Simulation summary

[RPBE on r²SCAN geometries] ZrC (space group Fm-3m), dissolved Fe, rich limits set by the pure elements or spontaneous vacancies, ignoring other compounds (remark: the same calculation in r2SCAN missed its lab check; this route is in doubt): equilibrium activation energy of diffusion by Zr vacancies, from its most stable site (Zr-rich) = 8.58 eV, equilibrium activation energy of diffusion by Zr vacancies, from its most stable site (C-rich) = 7.71 eV
[DFT (r2SCAN)] zirconium boride ZrB2 (space group #191), tantalum impurity atoms dissolved, rich limits set by the pure elements or spontaneous vacancies, ignoring other compounds (remark: this method missed its lab check; may not be converged with the cell's size; this route is in doubt): equilibrium activation energy of diffusion by Zr vacancies, from its most stable site (Zr-rich) = 11.79 eV, equilibrium activation energy of diffusion by Zr vacancies, from its most stable site (B-rich) = 8.59 eV